According to DFT (r2SCAN), CaSbTe in P4/nmm has a volume of 35.2 Å³/atom.